Simulation summary

SCAN+rVV10 predicts that Cd substituting for Ga (next to 6 Co and 2 Fe) in FeCo5Ga6 in C2/m (1 in 12) (remark: doubtful: it includes the strain energy of another functional's geometry) has a ΔE_sub of 1.95 eV.

PET-OMat-S (machine-learned potential) predicts that Pb incorporated on the In sublattice (Pb_In) in InSn2Br5 in #69 (1-in-4 replacement) has a ΔE_sub of 0.57 eV.

PBEsol gives Mo incorporated on the Hf sublattice (Mo_Hf) in Hf2ZrTiN4 in #166 (1-in-8 replacement) a ΔE_sub of 2.98 eV.

AM05 predicts that I incorporated on the Br sublattice (I_Br) in Rb2SeBr4 in #139 (1-in-16 replacement) (remark: doubtful: it includes the strain energy of another functional's geometry) has a ΔE_sub of 0.36 eV.